Computed values

With r2SCAN ΔSCF, we obtain for the O atom (of those within 4 Å) whose 1s level changes most at an O vacancy (charge 0) in amorphous In-Ga-Zn oxide (In:Ga:Zn = 2:1:1) (remark: not checked against measurements; a learned potential made the glass; some sites may ionize in a larger cell; some sites include a lasting rearrangement of the glass) a relative O 1s binding energy (O mean in the defect-free film set to zero), mean across the 4 sites with 2 In + 1 Zn coordination of -0.49 eV.
Calculations on an O atom (neighbours Zn at 1.92 Å (which has 4 O), Zn at 1.97 Å (4 O), Zn at 2.06 Å (5 O), In at 2.14 Å (5 O)) in amorphous In-Ga-Zn oxide (In:Ga:Zn = 3:1:2) (defect-free, quenched sample 3) with LAK ΔSCF on r2SCAN geometries (remark: not checked against measurements; a learned potential made the glass) yield a XPS chemical shift ΔEb of the O 1s level relative to its mean in the defect-free film of -0.41 eV.